Formula, System, Theory, "r_min(P–S), charge state q = -1 [Å]"
CdI2-type HfS₂, P interstitial, DFT-HSE06, 2.09